First-principles data

step from cyclo[C(O)CH2CH2CHCHCH2CH2CH]* and O* (initial state) to cyclo[C(O)CH2CH2CCHCH2CH2CH]* and OH* (final state) on the Pt(111) facet
functional: RPBE//rev-vdW-DF2
remark: not checked against measurements
reaction energy for separately adsorbed reactants and products: 0.05 eV

surface reaction HfNF3_ads → HfNF2_ads + F_ads on HfN(100), Hf/N termination
functional: r2SCAN+rVV10//rev-vdW-DF2
remark: this method puts whole depositions too far uphill
reaction energy for separately adsorbed reactants and products: 0.71 eV

otherwise clean InSb(110) surface, reaction C2H5* + H* → C2H6(g) (recombinative desorption) at two bonded surface atoms (In-C2H5 and Sb-H), 1.80 nm² cell
functional: RPBE//r2SCAN+rVV10
remark: not checked against measurements
E_rxn to fully separated products: -1.17 eV
reaction energy to the adsorbed products, before desorption: -1.02 eV
E_des of the gaseous product: -0.15 eV

clean Ge(001)-(2×1) apart from the reaction site, reaction BCl* → B* + Cl* (decomposition of an adsorbed fragment; the group's Cl moves to a surface Ge atom that is two bonds from its site) bridging the two atoms of one dimer (Ge and Ge), 2.56 nm² cell
functional: RPBE//r2SCAN+rVV10
remark: not checked against measurements
ΔE_rxn: 0.09 eV

CH2CH(ads) → C2H2(ads) + H(ads) on Al/Cu-terminated θ-CuAl2(101)
functional: rev-vdW-DF2
remark: not checked against measurements
reaction energy for separately adsorbed reactants and products: 0.19 eV

La2Si2O7 with an amorphous structure, reaction La-O + HBr → La-Br + H-O of one molecule with one La-O bond, at one 2.41 Å bond picked for a low transition state, with the attacked La bonded to 7 O, and the leaving O to 1 Si and 2 La at angles of 97° and 121° to the bond
functional: PBE0-D3(BJ) on r2SCAN+rVV10 geometries
remark: the same calculation in r2SCAN+rVV10 missed its lab check on reaction energies; a learned potential made the glass; other bonds change too; the search is unsure in glasses with a metal; the molecule falls apart with no barrier; the attacked bond doesn't fully break
reaction energy ΔE referenced to the isolated molecule and the bare glass, negative if favorable: -1.53 eV

reaction Sc(Me-amd)(Cp)* → Sc(Cp)* + Me-amd* on Sc/Si-terminated ScSi(010) (axes c < a < b), Me-amd: N,N'-dimethylacetamidinate
functional: r2SCAN+rVV10//rev-vdW-DF2
remark: this method puts whole depositions too far uphill
reaction energy for separately adsorbed reactants and products: 1.28 eV

the reaction Cu(hfac)2* → Cu(CF3C(O)CC(CF3)O)(hfac)* + H* on Al/Cu-terminated η2-CuAl(001) (axes b < c < a), hfac: hexafluoroacetylacetonate
functional: rev-vdW-DF2
remark: this method puts whole depositions too far uphill
reaction energy for separately adsorbed reactants and products: -0.17 eV

the reaction Si3H8* → SiH3SiH2* + SiH3* on Si-terminated CoSi2(111) precovered with 5.4 Co per nm², 1.12 nm² cell
functional: r2SCAN+rVV10//rev-vdW-DF2
remark: not checked against measurements; may include the slab's own magnetism; a pose with a barely broken bond is lower; an adsorbed state may be short-lived; it may split as it lands
reaction energy for separately adsorbed reactants and products: -2.71 eV

GeSe2 with an amorphous structure, reaction Ge-Se + HF → Ge-F + H-Se of one molecule with one Ge-Se bond, at one 2.38 Å bond picked as typical, with the attacked Ge bonded to 4 Se, and the leaving Se to 2 Ge at an angle of 80° to the bond
functional: r2SCAN+rVV10
remark: this method missed its lab check on reaction energies; a learned potential made the glass
reaction energy ΔE referenced to the isolated molecule and the bare glass, negative if favorable: 0.30 eV

transfer of CH2CHCH2 from adsorbed Ir(CH2CHCH2) to the Ir(100) surface, leaving an Ir adatom
functional: r2SCAN+rVV10//rev-vdW-DF2
remark: this method puts whole depositions too far uphill
reaction energy for separately adsorbed reactants and products: 0.02 eV

CH2OH* → CH2* + OH* step on the Si-terminated ZrSi2(021) slab (bulk axes ordered c < a < b)
functional: optB88-vdW//rev-vdW-DF2
remark: not checked against measurements
reaction energy for separately adsorbed reactants and products: -1.28 eV

decomposition of adsorbed CH3CH to adsorbed CH3 and adsorbed CH on the Rh(100) surface
functional: r2SCAN+rVV10//rev-vdW-DF2
remark: not checked against measurements
reaction energy for separately adsorbed reactants and products: -0.56 eV

bond scission in adsorbed SiF3N(CH3)2 yielding SiF2N(CH3)2* + F* on the Si/Ti-terminated (131) plane of the C54 polymorph of TiSi2 (Miller indices for a < b < c)
functional: RPBE//rev-vdW-DF2
remark: not checked against measurements
reaction energy for separately adsorbed reactants and products: -1.33 eV

reaction Al(C2H5)3* + ZrCpCl3* → Al(C2H5)3Cl* + ZrCpCl2* on Al-terminated D023-ZrAl3(110)
functional: rev-vdW-DF2
remark: this method puts whole depositions too far uphill
reaction energy for separately adsorbed reactants and products: -0.02 eV

reaction MoCp2Cl2* → MoCp2Cl* + Cl* on Mo(110)
functional: optB88-vdW//rev-vdW-DF2
remark: this method puts whole depositions too far uphill; an adsorbate's ring lies on the surface, and has nearly left its metal
reaction energy for separately adsorbed reactants and products: -3.10 eV

the reaction AlH2(N(CH3)2)* → AlH(N(CH3)2)* + H* on Al/Ru-terminated RuAl(110)
functional: rev-vdW-DF2
remark: this method puts whole depositions too far uphill
reaction energy for separately adsorbed reactants and products: 0.06 eV

the reaction CNH2* → NH2* + C* on Al/Co-terminated CoAl(110)
functional: rev-vdW-DF2
remark: not checked against measurements
reaction energy for separately adsorbed reactants and products: 0.24 eV

ZnSnO3 with an amorphous structure, reaction Zn-O + NH3 → Zn-NH2 + H-O of one molecule with one Zn-O bond, mean over 3 typical bonds
functional: rev-vdW-DF2 on r2SCAN+rVV10 geometries
remark: the same calculation in r2SCAN+rVV10 missed its lab check on reaction energies; a learned potential made the glass; the search is unsure in glasses with a metal; at some sites it includes a lasting rearrangement of the glass; at some sites the energy may include a settling of the glass
reaction energy ΔE referenced to the isolated molecule and the bare glass, negative if favorable: 1.43 eV

SiH2Cl2* dissociation to SiHCl2* + H* over Si-precovered, Si-terminated TaSi2(10-12) (11.8 adatoms/nm²), 1.53 nm² cell
functional: rev-vdW-DF2
remark: not checked against measurements
reaction energy for separately adsorbed reactants and products: -1.05 eV

Hf2Si2O5N2 with an amorphous structure, reaction Hf-N + HCl → Hf-Cl + H-N of one molecule with one Hf-N bond, mean over 3 typical bonds
functional: r2SCAN+rVV10
remark: this method missed its lab check on reaction energies; a learned potential made the glass; the search is unsure in glasses with a metal; many such bonds gave no path; at some sites the attacked bond doesn't fully break; at some sites it includes a lasting rearrangement of the glass
reaction energy ΔE referenced to the isolated molecule and the bare glass, negative if favorable: 0.53 eV

H/Si(100)-(2×1) with H-Si-Si-H dimers, etch step (*Si)2(*SiH)Si• + XeF2(g) → (*Si)2(*SiH)SiF + XeF(g) (the dangling bond taking F from XeF2), 1.18 nm² cell
functional: HSE06-D3(BJ)//r2SCAN+rVV10 with a ωB97M-V cluster correction
remark: not checked against measurements; other bonds change too
net energy change from isolated reactants to isolated products: -3.53 eV
ΔE_rxn from isolated reactants to adsorbed products (before desorption): -6.75 eV
desorption energy of the gas-phase product: 3.22 eV

borosilicate glass with four B to 15 Si (modelled as Si30B8O72), reaction Si-O + HCl → Si-Cl + H-O of one molecule with one Si-O bond, at one 1.62 Å bond picked for a low transition state, with the attacked Si bonded to 4 O, and the leaving O to 2 Si at an angle of 127° to the bond
functional: rev-vdW-DF2 on r2SCAN+rVV10 geometries
remark: the same calculation in r2SCAN+rVV10 missed its lab check on reaction energies; the glass is a bond-switching model
reaction energy ΔE referenced to the isolated molecule and the bare glass, negative if favorable: 0.65 eV

GeS2 with an amorphous structure, reaction S-S + HCl → S-Cl + H-S of one molecule with one S-S bond, lowest found in a search over such bonds
functional: r2SCAN on r2SCAN+rVV10 geometries
remark: the same calculation in r2SCAN+rVV10 missed its lab check on reaction energies; a learned potential made the glass
reaction energy ΔE referenced to the isolated molecule and the bare glass, negative if favorable: -0.08 eV